Within MEAM (force field), the Co3Pt (111) surface [Pm-3m] (6.2 Å slab) is found to have a specific surface energy of 2.00 J m⁻². the α-Sr2VO4 (001) surface [I4/mmm] (18.9 Å slab) was studied in DFT (PBEsol) (remark: doubtful), where its specific surface energy equals 0.69 J m⁻². Within DFT (PBEsol), the TiTa2Nb2N5 (100) surface [C2/m] (13.9 Å slab) is found to have a specific surface energy of 1.93 J m⁻². Within DFT-LDA, the monoclinic gallium sesquioxide (001) surface (22.6 Å slab) (remark: doubtful: it includes the strain energy of another functional's geometry) is found to have a specific surface energy of 1.50 J m⁻². Within AM05, the (010) surface of GaAl2PAs2 [Imm2] (18.0 Å film) (remark: doubtful: it includes the strain energy of another functional's geometry) is found to have a specific surface energy of 0.81 J m⁻². the cesium strontium bromide (001) surface [Pnma] (8.1 Å slab) was studied in PET-OMat-S (machine-learned potential), where its specific surface energy equals 0.17 J m⁻². Within DFT (PBEsol), the (10-10) surface of Zr2VN3 [P-3m1] (8.1 Å film) (remark: doubtful) is found to have a specific surface energy of 2.56 J m⁻². Within PET-OMat-S (machine-learned potential), the CaMnCoP2 (100) surface [I-4m2] (5.7 Å slab) is found to have a specific surface energy of 1.51 J m⁻².